First-principles data

When Cu3TaTe2Se2 in Cmm2 is calculated with DFT-r2SCAN, the lattice thermal conductivity in its best direction at 300 K by the Boltzmann equation in r2SCAN is 4.35 W/(m K).

We ran DFT-r2SCAN on Cs2SiAs2 in Ibam and found that its lattice thermal conductivity in its best direction at 300 K by the Boltzmann equation in r2SCAN is 2.18 W/(m K) and its rise in the lattice thermal conductivity in r2SCAN at 300 K with one isotope of each element is 0.6 %.

We ran r2SCAN+rVV10 on PSe2 in P21 and found that its lattice thermal conductivity in its best direction at 300 K by the Boltzmann equation in r2SCAN is 1.22 W/(m K).

We ran DFT-r2SCAN on Rb2PbO3 in Cmc21 and found that its lattice thermal conductivity in its best direction at 300 K by the Boltzmann equation in r2SCAN is 1.67 W/(m K) and its rise in the lattice thermal conductivity in r2SCAN at 300 K with one isotope of each element is 0.18 %.

We ran r2SCAN+rVV10 on orthorhombic LiGaS2 and found that its lattice thermal conductivity in its best direction at 300 K by the Boltzmann equation in r2SCAN is 13.11 W/(m K).

We ran r2SCAN+rVV10 on CdZnSeS in R3m and found that its lattice thermal conductivity in its best direction at 300 K by the Boltzmann equation in r2SCAN is 5.34 W/(m K).

When Cu2SiTe2Se in Cmc21 is calculated with DFT-r2SCAN, the lattice thermal conductivity in its best direction at 300 K by the Boltzmann equation in r2SCAN is 5.14 W/(m K).

When Mg2SnGeAs4 in I-4 is calculated with DFT-r2SCAN, the lattice thermal conductivity in its best direction at 300 K by the Boltzmann equation in r2SCAN is 13.97 W/(m K).